| Crystal | Space group | Case | Functional | Remark | Result |
|---|---|---|---|---|---|
| anatase (O₂Ti) | - | point defect Ni_Ti, charge +1, spin 1/2, about Cs symmetry, nucleus: Ni with 6 O at 1.84 to 1.88 Å, part of the defect, 1.84 Å from the atom with the most spin | DD-PBE0 on HSE06 geometries | a lower, rearranged state exists | atomic spin population (Voronoi partitioning) -0.001 electrons |
| pristine Ru(0001) | - | band of the symmetric Ru-Mo stretch of Mo bonded to three Cl and four Ru (mixed with the motion of the slab's own bonds; Mo-Cl stretch of Cl bonded to Mo and Ru; one mode per cell) at the reacting site after the step MoCl4* → MoCl3* + Cl* (earlier: MoCl5 dissociates at its bond to Cl), slab model with a cell area of 1.0 nm² | rev-vdW-DF2 | not checked against measurements; the product may have lower forms | infrared intensity I⊥ (per cell, field perpendicular to the surface plane) 0.0 km/mol |
| Si(100)-(2×1), with one Br on each dimer atom, after replacing 5.1 Br per nm² by F | - | 1.18 nm² cell | r2SCAN+rVV10 | - | average Bader charge on added F atoms coordinated to 1 Si -0.87 e; average F–Si distance for added F with 1 bonded Si neighbours 1.601 Å |
| wurtzite ZnO | P63mc | Tc on Zn's site, charge +3, spin 1, about C3v symmetry, nucleus: Tc with 5 O at 1.83 to 2.11 Å, part of the defect and with the most spin | DD-PBE0 on HSE06 geometries | - | atomic spin population (Voronoi partitioning) 1.524 electrons |
| gas-phase dissociative ionization e⁻ + WCl5(OtBu) → WCl4(OtBu) + Cl⁺ + 2 e⁻ | - | - | r2SCAN-D4//ωB97X-D3(BJ) | not checked against measurements | thermodynamic threshold energy at 0 K 15.67 eV |
| pristine Ge(100) in the p(2×2) buckled-dimer reconstruction after an uptake of 3.1 HCl nm⁻² | - | recoil ejection of H from the surface, single trajectory, H bonded to 1 surface Ge atom and 0.52 Å lower than the highest atom, given 3.32 eV of kinetic energy along the outward normal, 1.28 nm² supercell, T = 0 K | r2SCAN molecular dynamics | - | restoring force F acting on the recoiling H atom at 2.27 fs 2.78 eV/Å; restoring force F acting on the recoiling H atom at 5.33 fs 1.69 eV/Å; restoring force F acting on the recoiling H atom at 9.97 fs 0.67 eV/Å; restoring force F acting on the recoiling H atom at 16.59 fs 0.25 eV/Å |
| α-Al₂O₃ | R3̄c | point defect Feᵢ, N↑ − N↓ equivalent to 0 μB at q = +2 and 1 μB at q = +1, higher-lying local minimum at q = +1 | DD-r2SCAN | the spin is unsure; a lower electronic state was found; such values missed their lab check | emission bandwidth at 0 K for electron capture by a center of charge +2 0.91 eV; PL band width W(0 K) for hole capture by the +1 state 0.88 eV |
| hydrogenated amorphous SiCN with 21 atomic percent hydrogen (simulated as Si₄₆N₃₂C₂₆H₂₈) | - | reaction Si-H + H2 → Si-H + H2 of one molecule with one Si-H bond, single representative site, d(Si–H) = 1.46 Å, attacked Si coordination: 1 H + 3 N, leaving H coordination: 1 Si | PBE0-D3(BJ) on r2SCAN+rVV10 geometries | the glass is a bond-switching model; this glass's gap and easiest reactions may be those of defects | calculated HOMO–LUMO gap at Γ of the initial molecule-free cell 4.64 eV; calculated Γ–Γ gap of the periodic cell at the reactant-complex geometry 4.63 eV; calculated supercell bandgap at the Γ point in the transition state 4.62 eV; calculated Γ-point band gap of the product supercell 4.64 eV |
| V_O near the SiO₂/4H-SiC interface, polar (0001) and (000-1) faces | - | 2.6 Å into the amorphous SiO2 from interface 2, the C face, (000-1), of 4H-SiC against SiO2, total charge 0, reaction: Si-Si + H2 → Si-H + H-Si | HISS | one path at one site in one model; not checked against measurements | formation energy of the initial state from the neutral site and gas-phase H₂ 0.05 eV; ETS relative to neutral site + H₂(g) 2.14 eV; EFS − E(site⁰) − E(H₂, gas) -1.75 eV |
| BN | - | knocked-on boron atom, h-BN structure, bonded to 3 N, 192-atom cell, 0 K, r2SCAN+rVV10 lattice parameters, PKA direction [0.37 -1 0.63 0.62] in four-index notation, 58° off-bond, 0.6 Å impact parameter on the N atom 4.1 Å ahead | r2SCAN molecular dynamics | not checked against measurements; from the kinematics of one head-on collision with a free atom | minimum incident H ion energy to transfer the threshold displacement energy (any surviving defect) 120 eV; minimum incident He ion energy to transfer the threshold displacement energy (any surviving defect) 47.4 eV; minimum incident B ion energy to transfer the threshold displacement energy (any surviving defect) 37.4 eV; minimum incident F ion energy to transfer the threshold displacement energy (any surviving defect) 40.5 eV; minimum incident Ar ion energy to transfer the threshold displacement energy (any surviving defect) 55.8 eV; minimum incident As ion energy to transfer the threshold displacement energy (any surviving defect) 84.9 eV |
| amorphous In-Ga-Zn oxide (In:Ga:Zn = 2:1:2) | - | O atom (neighbours Zn at 1.92 Å (which has 4 O), Zn at 2.00 Å (4 O), In at 2.09 Å (5 O), Zn at 2.50 Å (4 O); 3.13 Å from the defect) at interstitial H (charge -1; as H on metal; nearest metals Zn at 1.6 Å, Ga at 2.9 Å, In at 3.0 Å, Zn at 3.0 Å and In at 3.5 Å) | r2SCAN | not checked against measurements; a learned potential made the glass; usually not the lowest form at this charge; without the cell's charged background, about 0.2 eV higher per unit of positive charge; with the core hole its sign may differ | initial-state O 1s core-level shift (CLS) from the mean O binding energy in the defect-free film -0.08 eV; initial-state chemical shift of the O 1s XPS binding energy from the same atom's defect-free value -0.56 eV |
| polar orthorhombic (Pca21) Hf0.25Zr0.75O2 with La on 12.5% of the cation sites and compensating vacancies on 3.12% of the O sites | - | stress-free, one quasi-random Zr21Hf7La4O62 cell | HSE06 | the polar phase is strongly distorted | average clamped static dielectric constant 28.4; static relative permittivity εr along the long axis a at constant strain 23.1; κ along b (static, fixed strain) 29.6; ε33^S (static, polar axis c) 32.5 |
| clean m-HfO₂(1̄11) | - | C atom (in C3H7O; bonded to 3 H and C; one of 2 alike) of the adsorbed product of the step Ti(OiPr)4 → Ti(OiPr)3* + OiPr*, adsorbed at an areal density of 0.76/nm² | PBEsol ΔSCF on r2SCAN+rVV10 geometries | not checked against measurements; the product may have lower forms | core-level C 1s binding-energy shift (relative to C bonded to 3 H and C in gaseous Ti(OiPr)4) -0.58 eV |
| the reaction NH3* + I* → NH2* + HI* on Si-terminated HfSi(210) (axes b < c < a) | - | - | harmonic transition-state theory on r2SCAN+rVV10//rev-vdW-DF2 | the same calculation in rev-vdW-DF2 missed its lab check on barriers; a lower minimum lies just before the saddle | log10 of the forward rate constant in site⁻¹ s⁻¹ at 200 °C and unit coverages -5.4; log10 of the forward rate constant in site⁻¹ s⁻¹ at 300 °C and unit coverages -2.2; log10 of the forward rate constant in site⁻¹ s⁻¹ at 400 °C and unit coverages 0.0 |
| wurtzite GaN | P6₃mc | (Ca_Ga–Fe_Ga) defect complex, charge 0, spin 2, about Cs symmetry, nucleus: Ga with 4 N at 1.93 to 1.98 Å, 3.13 Å from the atom with the most spin, mean of 2 alike | r2SCAN on HSE06 geometries | the isotropic part lacks core polarization; in a test radical the isotropic part was over 25% off the all-electron value | isotropic hf interaction constant a of ⁶⁹Ga 10.7 MHz; ⁶⁹Ga anisotropic hyperfine parameter b (A∥ = a + 2b) 0.81 MHz |
| ZB InP | - | (S_P–V_In) defect complex, charge-state-specific ground-state geometry | r2SCAN | the spin is unsure | V_rel (q = 0) -13.1 Å^3; biaxial strain coefficient of the defect formation energy ((001) plane, tensile positive), lowest value over all orientations, charge state 0 51 meV/%; largest (most positive or least negative) strain derivative of the formation energy among defect orientations, (001) biaxial tension, q = 0 51 meV/%; strain derivative of the defect formation energy for uniaxial stress along [110] (tensile strain positive), charge state 0, minimum over defect orientations 2 meV/%; strain sensitivity of the defect formation energy under [110] uniaxial tensile stress, signed maximum over orientations (q = 0) 48 meV/% |
| SiH₃SiH₂SiH₂ adsorbed on Si-terminated IrSi(011) (b < a < c) precovered with 8.9 Cl nm⁻² | - | periodic surface cell of 1.57 square nanometres | optB88-vdW//rev-vdW-DF2 | the same calculation in rev-vdW-DF2 missed its lab check on clean surfaces; an adsorbate has partly split; an adsorbed state may be short-lived | E_ads − E_ads(clean surface), positive if weaker 1.15 eV |
| reaction Rh(CH2CHCHCH2)(Cp)* → Rh(Cp)* + CH2CHCHCH2* on Rh(111) precovered with 1.9 (Cp) per nm² | - | periodic surface cell of 1.57 square nanometres | harmonic transition-state theory on rev-vdW-DF2 | this method missed its lab check on clean surfaces' barriers; an adsorbate's ring lies on the surface, and has nearly left its metal; an adsorbed state may be short-lived; the barrier may be too high, as the path starts above the reactants' lowest state; DFT didn't follow the whole path; may be too fast, as any rise to the separated fragments isn't counted | log10 of the forward rate constant in s⁻¹ at 200 °C -0.2; log10 of the forward rate constant in s⁻¹ at 300 °C 2.0; log10 of the forward rate constant in s⁻¹ at 400 °C 3.5 |
| the reaction C2H2* → CHC* + H* on Mo/Si-terminated tetragonal MoSi2(110) | - | - | harmonic transition-state theory on r2SCAN+rVV10//rev-vdW-DF2 | the same calculation in rev-vdW-DF2 missed its lab check on barriers | log10 of the forward rate constant in s⁻¹ at 200 °C -5.2; log10 of the forward rate constant in s⁻¹ at 300 °C -1.8; log10 of the forward rate constant in s⁻¹ at 400 °C 0.5; base-10 logarithm of the per-site reverse rate constant in s⁻¹ at 300 °C and unit coverages 5.5; log10 of the probability of reaction per surface impingement from the gas at 300 °C 0.0 |
| NbB2 | P6/mmm | Os migration by the vacancy mechanism, on Nb's site, paired with a vacancy of Nb | RPBE on r2SCAN geometries | not checked against measurements; activation energies built on it missed their lab check | migration energy in the (001) plane 4.47 eV; upper bound on the barrier to 3D long-range migration, Em 7.12 eV; maximum saddle-point energy of the dopant-moving jumps, with the lowest dopant–vacancy pair as zero 2.74 eV |
| CuAu-I ordered InGaAs2 | P-4m2 | interstitial He, an ordered alloy, in the lowest form on its migration path | r2SCAN | a rival form or path lies close; not checked against measurements | V_rel (q = 0) 4.2 Å^3 |
| gaseous InCl3(PMe3) | - | name: trichloro(trimethylphosphine)indium | binary-encounter-Bethe (BEB) theory on G0W0 levels//ωB97X-D3(BJ) | not checked against measurements | rate coefficient for ionization by electron impact (Maxwell–Boltzmann distribution, k_BT_e = 2 eV) 6.3e-16 m³/s; rate coefficient for ionization by electron impact (Maxwell–Boltzmann distribution, k_BT_e = 3 eV) 5.5e-15 m³/s; rate coefficient for ionization by electron impact (Maxwell–Boltzmann distribution, k_BT_e = 5 eV) 3.7e-14 m³/s; rate coefficient for ionization by electron impact (Maxwell–Boltzmann distribution, k_BT_e = 10 eV) 1.9e-13 m³/s |
| tetragonal O₃SrTi | I4/mcm | point defect Ru_Ti, charge +2, spin 1, about C1 symmetry, nucleus: O with 1 Ru at 1.91 Å, 1 Ti at 2.09 Å and 3 Sr at 2.75 to 2.79 Å, 1.91 Å from the atom with the most spin | r2SCAN on HSE06 geometries | some of the distortion may be the host's own | ¹⁷O CQ -4.69 MHz; atomic spin population (Voronoi partitioning) 0.184 electrons |
| Mo(NH₂)(PF₃)₄* → Mo(PF₃)₄* + NH₂* on the Mo/N-terminated β-Mo₂N(001) surface | - | - | rev-vdW-DF2 | this method missed its lab check; only an estimate, as no saddle converged | transition-state energy relative to the adsorbed reactant 1.00 eV |
| amorphous In-Ga-Zn oxide (In:Ga:Zn = 1:2:1) | - | O atom (neighbours Ga at 1.93 Å (which has 4 O), Ga at 1.93 Å (4 O), Zn at 1.99 Å (4 O), Zn at 2.20 Å (4 O); 2.36 Å from the defect) at an O vacancy (charge +2; the missing O was bonded to 1 In, 2 Ga and 1 Zn; nearest metals In at 2.2 Å, Ga at 2.3 Å, Ga at 2.3 Å, Zn at 2.4 Å and Ga at 3.2 Å), 1 eV broadening, energy scale calibrated to ZnO's measured peak | r2SCAN with a full core hole | not checked against measurements; a learned potential made the glass; includes a lasting rearrangement of the glass | absolute height of the 1st of 2 peaks in the oxygen K-edge absorption spectrum 1.71 Mb; absolute height of the 2nd of 2 peaks in the oxygen K-edge absorption spectrum 0.38 Mb |
| bare bixbyite-type Y₂O₃(111) | - | reaction Y(dmae)2* + Hdmae(g) → Y(dmae)3* + H* (on O) (dmae = 2-dimethylaminoethoxide) at a top Y atom (originally bonded to 5 O), in-plane supercell area: 1.94 nm2 | r2SCAN+rVV10 | not checked against measurements; a state may be metastable | ΔE_uptake of the ligand -2.01 eV |
| the reaction tmeda* → CH3N(CH2)CH2CH2N(CH3)CH3* + H* on Al-terminated NiAl(100) | - | tmeda: tetramethylethylenediamine | harmonic transition-state theory on RPBE//rev-vdW-DF2 | - | log10 of the forward rate constant in s⁻¹ at 200 °C 0.7; log10 of the forward rate constant in s⁻¹ at 300 °C 2.8; log10 of the forward rate constant in s⁻¹ at 400 °C 4.4; base-10 logarithm of the per-site reverse rate constant in s⁻¹ at 300 °C and unit coverages -3.1; log10 of the probability of reaction per surface impingement from the gas at 300 °C -15.9 |
| amorphous In-Ga oxide (In:Ga = 1:2) | - | O atom (bonded to 2 In and 2 Ga at 1.85 to 2.63 Å), defect-free, quenched sample 6 | HSE06 on r2SCAN geometries | such values missed their lab check; a learned potential made the glass | NQCC C_Q for ¹⁷O 4.03 MHz |
| clean platinum (111) surface | - | ordered monolayer of the phosphonic acid C11H25O3P (R-PO(OH)2 → RPO3H* + ½ H2, R = undecyl), Γ = 3.75 molecules nm⁻², 1/cell | rev-vdW-DF2 | not checked against measurements | reaction energy per molecule relative to the uncoated surface and gas-phase molecules (negative = favorable) -1.69 eV; areal reaction energy ΔE/A (uncoated surface and gas as reference, ΔE < 0 favorable) -6.3 eV/nm²; work function of the surface without the monolayer 5.99 eV |
| amorphous InGaO_x (In/Ga = 1/1) | - | In atom (bonded to 6 O; to 5 O without the defect; 2.55 Å from the defect) at interstitial H (charge -1; as a hydroxyl; nearest metals Ga at 2.4 Å, In at 2.5 Å, In at 2.6 Å, Ga at 2.6 Å and Ga at 2.8 Å) | r2SCAN | not checked against measurements; a learned potential made the glass; it may ionize in a larger cell; metals trap two of the electrons, and in HSE06 such forms are almost never as stable as charge +1; includes a lasting rearrangement of the glass; without the cell's charged background, about 0.2 eV higher per unit of positive charge; with the core hole its sign may differ | initial-state In 1s core-level shift (CLS) from the mean In binding energy in the defect-free film -0.66 eV; initial-state chemical shift of the In 1s XPS binding energy from the same atom's defect-free value -0.44 eV |
| structurally rearranged, initially clean (001) face of monoclinic ZrO₂ with 2.8 oxygen atoms per square nanometer each replaced by 2 F | - | removal of one surface atom as ZrF4(g), in-plane supercell area: 1.07 nm2 | rev-vdW-DF2//r2SCAN+rVV10 | not checked against measurements; an upper bound | energy of removal at the most favourable site found, using surface ligands where any are needed 5.58 eV |
| α-cristobalite SiO₂(101) slab bearing 4.9 single silanols (≡Si-OH) per square nanometer of surface | - | band of the Hf-O stretch of OH bonded to Hf (one mode per cell) at the reacting site before the step Hf-O-H* + Hf(NMe2)4 → Hf-O-Hf(NMe2)3* + HNMe2 (earlier: HfCl4 binds at O-H and loses Cl as HCl, then H2O replaces the grafted group's Cl with OH, releasing HCl (three times)), slab model with a cell area of 1.6 nm² | PBEsol | not checked against measurements; less sure, as it couples to atoms that were held; rough, from few k-points | absolute IR intensity A per cell (E ∥ surface, both directions summed) 180 km/mol |